Computed values

Ti₃Pt₄Sb₄ [I4̄2m]
functional: r²SCAN
calculated energy band gap: 0.90 eV

Nb₂VMn₆ [P1]
functional: r²SCAN
calculated energy band gap: 0.00 eV

Ta₂RuAu [Pmmm], non-spin-polarized
functional: r²SCAN
calculated energy band gap: 0.00 eV

Gd₃RuO₇ [Cmc2₁]
functional: HSE
calculated energy band gap: 2.16 eV

Co₂PdZn₂ [P4/nmm]
functional: r²SCAN
calculated energy band gap: 0.00 eV

TiMo2Be9 [R-3m]
functional: r²SCAN
calculated energy band gap: 0.00 eV

Mg2Cd3S5 [Cmc21]
functional: HSE
calculated energy band gap: 3.12 eV

TiMoSi₂ [P2₁]
functional: r²SCAN
calculated energy band gap: 0.00 eV

ThVN₃ [Pm3̄m]
functional: r²SCAN
calculated energy band gap: 0.00 eV

Zn2ZrGeN4 [P21/c]
functional: r²SCAN
calculated energy band gap: 0.91 eV

Cu₆B₁₂O₂₅ [C2]
functional: r²SCAN+U
calculated energy band gap: 1.01 eV

InCr2BS6 [Pna21]
functional: r²SCAN+rVV10
calculated energy band gap: 1.04 eV

CuCoAuSe₃ [P2/m]
functional: r²SCAN+rVV10
calculated energy band gap: 0.00 eV

BaIrO₄ [Pm]
functional: HSE
calculated energy band gap: 1.42 eV

YMgPd [P6̄2m]
functional: r²SCAN
calculated energy band gap: 0.00 eV

Rb2ScInF6 [Fm-3m]
functional: HSE
calculated energy band gap: 4.77 eV

LaMoN3 [R3c]
functional: HSE
calculated energy band gap: 1.98 eV

Sr₂YMnO₅ [Cmcm]
functional: r²SCAN+U
calculated energy band gap: 1.30 eV

Fe₅AlH₄ [P3̄m1]
functional: r²SCAN
calculated energy band gap: 0.00 eV

ZrSe₂S [Pnma]
functional: G0W0 with spin-orbit coupling
calculated energy band gap: 1.55 eV

Zn₄CO [Pm]
functional: r²SCAN
calculated energy band gap: 0.00 eV

GeTe (germanium telluride) [R3m]
functional: vdW-DF-cx
calculated energy band gap: 0.00 eV
measured: GeTe (amorphous): optical gap 0.5 eV (300 K, photon energy where absorption coefficient is 100 cm-1, optical absorption)

β-calcium tetraborate
functional: r²SCAN0
calculated energy band gap: 9.86 eV

NiPd₄Hg₃ [P4/mmm]
functional: r²SCAN
calculated energy band gap: 0.00 eV

Y₂ZrTe₅ [C2/m]
functional: r²SCAN+rVV10
calculated energy band gap: 0.40 eV

AlGe₅ [Pmm2]
functional: r²SCAN
calculated energy band gap: 0.00 eV

NiAlGe₂ [I4/mmm]
functional: r²SCAN
calculated energy band gap: 0.00 eV

CaScAlSiO₆ [P2₁/c]
functional: HSE
calculated energy band gap: 6.95 eV

Mn5AgAs2 [I4/mmm]
functional: r²SCAN+rVV10
calculated energy band gap: 0.00 eV

Na₃AgSn₂(OH)₂F₁₀ [P1]
functional: r²SCAN
calculated energy band gap: 2.63 eV

Sc₂Zr₄O₈Se₂S [P3̄m1]
functional: HSE
calculated energy band gap: 1.84 eV

K₃SnOF₅ [P2₁]
functional: DD-RSH-CAM with spin-orbit coupling
calculated energy band gap: 8.35 eV